First-principles data

compound; symmetry; case; theory; result
GaAlO3; R3m; -; MACE-MPA-0 (machine-learned potential); atomic volume 9.8 Å³/atom
Co2PtPdNi4; Pmmm; -; MACE-MPA-0 (machine-learned potential); softest optical mode frequency at q = 0 (negative if unstable) 103.0 cm-1
strontium hafnium oxide SrHfO3; R3m; at the lattice parameters of SrTiO3; DFT (PBEsol); "average nearest-neighbor distance ⟨dNN⟩ 2.082 Å; average distance from the Hf site to its 6 nearest neighbors 1.951 Å"
lead titanium oxide PbTiO4; Cmmm; (001) biaxial strain, ε = +2.4%; GLLB-SC; mh* (harmonic average over directions) 1.861 m_e
copper aluminum telluride CuAlTe2; P3m1; +1% (0001) biaxial strain, out-of-plane dimension fixed; PET-MAD-S 1.6+D3(BJ) (machine-learned potential); "E_strained − E_unstrained 2.203 meV atom⁻¹; average in-plane stress (tensile positive) 1.257 GPa"
AsTe; Fm-3m; +1% biaxial strain in the (111) plane; DFT (PBEsol); "a 5.847 Å; D_calc 6.733 g cm⁻³; average nearest-neighbor distance ⟨dNN⟩ 2.923 Å; minimum first-shell coordination distance d_min of As 2.923 Å; longest As–neighbour distance in the first coordination sphere 2.923 Å; εzz (z normal to the (111) plane) -1.489 %"
Ni5PtGe2Si4; Pm; (010) biaxial strain, ε = -1.5%; DFT (PBEsol); atomic volume 12.2 Å³/atom
Al3B5N8; Imm2; under 1.5 GPa; optB88-vdW; calculated direct gap Eg,dir 1.972 eV